When an O atom (in C6H15HfO3; bonded to C and Hf; one of 2 alike) of the adsorbed product of the step O-Hf(OiPr)3* + H2O → O-Hf(OH)(OiPr)2* + iPrOH (earlier: Hf(OiPr)4 monomer binds at O-H and loses OiPr as iPrOH) on α-cristobalite SiO2(101) with 4.9 single silanols per nm² (coverage 0.61 per nm²) is calculated with HSE06 ΔSCF on r2SCAN+rVV10 geometries (remark: its lab check passed, but had no case like this; the product may have lower forms), the EB(O 1s) (adsorbate-free surface E_vac = 0, calibrated to one experimental line) is 536.80 eV and the XPS chemical shift of O 1s from the substrate component is -1.16 eV.